DFT results

When DyPd2Ge (Pnma) is calculated with r2SCAN, the volume is 18.1 Å3/atom.
When Ba3WN4 (Pbca, orthorhombic) is calculated with HSE06, the calculated band gap is 2.93 eV.
We ran r2SCAN+rVV10 shifted to the HSE06 gap on C5H6AgClN4O6 (P-1, triclinic) and found that its index of refraction at 56° to the a-axis for a wavelength of 589 nm is 1.56, its refractive index for 589 nm light polarised at an angle of 31° to the b-axis is 1.81 and its index of refraction at 38° to the a-axis for a wavelength of 589 nm is 1.95.
We ran r2SCAN on calcium pyroniobate (P-1, triclinic) and found that its slope of Eg versus pressure is 0.5 meV/GPa, its calculated slope of Eg versus the natural logarithm of volume is -0.04 eV, its calculated dE_g^dir/d ln V is -0.20 eV and its hydrostatic bulk modulus is 83.4 GPa.
We ran r2SCAN+U+rVV10 on Ba2MnCl6 (P21/c, monoclinic) and found that its Mn NQCC (absolute value) is 18.2 MHz and its max. NQR freq. (Mn) is 4.99 MHz.
When Ca5Pd3 (I4/mcm, tetragonal) is calculated with r2SCAN, the absorption cross section per particle volume (C_abs/V) for a small sphere immersed in water, 400 to 700 nm is 34 μm²/μm³ and the absorption cross section per particle volume (C_abs/V) for a small sphere immersed in water, 700 to 1350 nm is 7.0 μm²/μm³.
When La2Pd4ZnSn3 (P-4m2, tetragonal) is calculated with r2SCAN, the volume is 22.0 Å3/atom.
We ran r2SCAN on La2FeN3 (C2/c, monoclinic) and found that its formation energy is -1.20 eV per atom.
When Ti3Ni2Rh (P4/mmm) is calculated with r2SCAN, the mean atoms-in-molecules (AIM) charge on Ti is 1.35 e, the mean atoms-in-molecules (AIM) charge on Ni is -1.32 e and the mean atoms-in-molecules (AIM) charge on Rh is -1.42 e.
When Sc2Cr4Zn3C3 (C2/c) is calculated with r2SCAN, the formation energy is -0.31 eV per atom.
We ran HSE06 on BaSr2BiN (P4/mmm, tetragonal) and found that its calculated band gap is 0.44 eV.
When ScTiCu4Al2 (I41/amd) is calculated with r2SCAN, the EFG Vzz (Al) is 0.08 ×10²¹ V/m², the Al quadrupolar asymmetry parameter ηQ is 0.84, the Al NQCC (absolute value) is 0.271 MHz and the max. NQR freq. (Al) is 0.074 MHz.